Computed values

| compound | space group | system | method | result |
|---|---|---|---|---|
| O8 Sn1 Sr1 V2 | C2/c, #15 | electron self-trapping | DFT (r2SCAN) | EST 0.58 eV; Ec − Et 1.56 eV; strain energy of the distorted lattice 0.98 eV; hopping barrier 0.29 eV |
| C1 N1 Sc4 (101) surface | P2/m, #10 | outermost layer Sc, subsurface C and, on the other side, outermost layer Sc, subsurface N | DFT (r2SCAN) | mean surface energy γ 1.31 J/m2; half the trace of the mean surface stress tensor (tensile positive) 1.4 N/m |